A sheet of SnO2 was studied in DFT-PBE, where its EA equals 5.75 eV.
manganese nickel gallium nitride (Mn2NiGaN) (space group P4/mmm, No. 123) was studied in DFT-PBEsol, where its formation enthalpy equals -0.37 eV per atom.
Within DFT-r2SCAN, yttrium scandium nitride (Y2Sc3N5) (space group C2/m, No. 12) (+1% biaxial strain in the (100) plane) is found to have a unit-cell edge length a of 10.95 Å, a unit-cell edge length b of 3.342 Å, a length of lattice vector c of 8.199 Å, a mass density of 4.893 g/cc, a mean NN distance of 2.262 Å and a shortest N–neighbor distance in the first coordination shell of 2.193 Å.
4H-Ag (space group P6_3/mmc, No. 194) (started as P63/mmc) was studied in DFT (LDA), where its electronic DOS in a window of about ±0.2 eV centered on the Fermi energy equals 0.268 states/eV per atom and its energy with respect to the hexagonal close-packed structure equals -4.87 meV atom⁻¹.